Simulation summary

Bi2Ti3HfP2 (P3m1) / DFT (r2SCAN) / formation energy from the elements: -0.9 eV per atom
La2Pd6B (R-3m) / hybrid DFT (HSE06) / density of states within about 0.2 eV of the Fermi energy: 0.217 states/eV per atom
Sn2In6AgAu7 (Pmm2) / DFT (r2SCAN) / density of states within about 0.4 eV of the Fermi energy: 0.315 states/eV per atom
Cu2GeO3 (Cc), (010) facet, 5.3 Å thick / HISS / calculated band gap Eg: 3.0 eV
SnAu3In (Pmmn) / MS-B86bl / density of states within about 0.4 eV of the Fermi energy: 0.373 states/eV per atom
GdPd2O4 (I41/a), neutral Gd vacancy, 28-atom cell / DFT (PBEsol) (remark: doubtful) / total magnetic moment per cell: 17.77 μ_B
Al3BP3As (Pmm2), Si_{P} (next to 2 Al and 2 B), on 1 of 12 sublattice sites / r2SCAN+D3(BJ)-ATM / total magnetic moment per cell: 1 μ_B / largest local magnetic moment (spin contribution): 0.141 μ_B
GeCu2O4 (Fddd) / DFT (r2SCAN) (remark: not the ground state) / a: 7.892 angstrom / b: 7.897 angstrom / c: 9.637 angstrom
CuPt2, slab model of the (0001) surface, ca. 13 Å thick, outermost platinum exchanged for palladium / DFT (PBEsol) / work function Φ: 5.3 eV
VMo3Se4Te4 (P3m1) / rSCAN / largest local magnetic moment (spin contribution): 1.079 μ_B
ZnHg2O3 (Cmc21), neutral V_{Zn}, 36-atom host supercell / DFT (PBEsol) (remark: doubtful: the moment doesn't fit the electron count, so bands are partly filled on this k-mesh) / total magnetic moment per cell: 0.727 μ_B / largest local magnetic moment (spin contribution): 0.116 μ_B
Ti2TaC2Si (P-3m1) / EV93 / density of states within about 0.4 eV of the Fermi energy: 0.279 states/eV per atom
Fe2UP2 (I4/mmm), Nb_{U}, on 1 of 5 sublattice sites / DFT-LDA / density of states within about 0.4 eV of the Fermi energy: 1.343 states/eV per atom / total magnetic moment per cell: 0.000 μ_B / largest local magnetic moment (spin contribution): 0.000 μ_B
NiY2Ge (P21/m) / DFT (r2SCAN) / density of states within about 0.2 eV of the Fermi energy: 0.337 states/eV per atom
U2W (I4/mmm) / hybrid DFT (HSE06) (remark: doubtful: it includes the strain energy of another functional's geometry) / formation energy from the elements: 0.3 eV per atom
TaNb2Ru3GeSi2 (Amm2) / N12 / volume: 15 A^3/atom
hilgardite-1A (Ca2H2B5O10Cl) (P1) / LAK / calculated largest spacing between adjacent energy levels near the Fermi level: 5.649 eV / calculated gap between the highest occupied and lowest unoccupied levels: 5.649 eV
HgMgS2 (Pmc21), (010) facet, 21.0 Å thick / TASK / calculated band gap Eg: 2.4 eV
Rh3V2Mg (P4/mmm), (101) facet, 10.9 Å thick / SG4 / density of states within about 0.2 eV of the Fermi energy: 0.895 states/eV per atom
PdCo4Zr (F-43m) / AM05 / density of states within about 0.4 eV of the Fermi energy: 1.336 states/eV per atom / spin polarization around the Fermi energy: -67.10 % / largest local magnetic moment (spin contribution): 1.391 μ_B
RhSn2 (I4/mcm), Ni substituting for Sn, 1 in 16 / DFT (PBEsol) (remark: doubtful) / substitutional energy: 1.5 eV
Pt3Co (I4/mmm), (100) facet, 7.6 Å thick / DFT (r2SCAN) / density of states within about 0.2 eV of the Fermi energy: 0.908 states/eV per atom / spin polarization around the Fermi energy: -35.14 % / largest local magnetic moment (spin contribution): 2.318 μ_B
Mo2Zn, (10-10) film, about 12 Å thick ({211} on the underlying cubic axes) / hybrid DFT (HSE06) / work function Φ: 3.8 eV
Sc5SiSe4S (C2/m) / vdW-DF2 / density of states within about 0.4 eV of the Fermi energy: 0.271 states/eV per atom
RhCa2 (I4/mcm), (100) facet, 10.4 Å thick / DFT (r2SCAN) / work function Φ: 2.6 eV
A15 W3Si / hybrid DFT (HSE06) / density of states within about 0.4 eV of the Fermi energy: 0.353 states/eV per atom
SnIn2Ag8 (P-1), neutral Sn_{In}, 33-atom host supercell / DFT (r2SCAN) / mean radial displacement of the defect's first coordination shell (positive outward): 0.014 angstrom / greatest distance moved by any host atom: 0.021 angstrom
NbTaCAs (P-6m2), Ga_{As} (next to 6 Nb), on 1 of 8 sublattice sites / DFT (r2SCAN) / density of states within about 0.4 eV of the Fermi energy: 0.303 states/eV per atom
BaFe2C2 (I4/mmm) / DFT (r2SCAN) / density of states within about 0.4 eV of the Fermi energy: 0.706 states/eV per atom
NbAlMg4O8 (F-43m) / RS-DDH / calculated largest spacing between adjacent energy levels near the Fermi level: 6.589 eV / calculated gap between the highest occupied and lowest unoccupied levels: 6.589 eV
Co2SrGeP (I4mm), (100) facet, 7.5 Å thick / DFT (r2SCAN) / ⟨dNN⟩: 2.360 angstrom / slab thickness d between the centres of the outermost atoms: 6.077 angstrom / separation of the closest pair of atoms: 2.095 angstrom
HfPt4Se10 (P-3m1), neutral Se vacancy (site 2 of 5), 45-atom cell / HSE06+D3(BJ) / density of states within about 0.4 eV of the Fermi energy: 0.149 states/eV per atom